DFT results

Task: estimate the r2SCAN on HSE06 geometries result for a niobium-for-hafnium substitution complexed with an yttrium-for-hafnium substitution (Nb(Hf)–Y(Hf)) in monoclinic hafnium dioxide (P2₁/c) (charge -1, spin 1/2, about C1 symmetry, nucleus: Hf with 7 O at 2.06 to 2.25 Å, 3.44 Å from the atom with the most spin) (remark: hardly checked against measurements for such a metal; the isotropic part lacks core polarization).
Answer: ¹⁷⁷Hf isotropic hyperfine parameter a_iso 8.32 MHz and ¹⁷⁷Hf dipolar HFC A_dip (A∥ = A_iso + 2A_dip) -0.20 MHz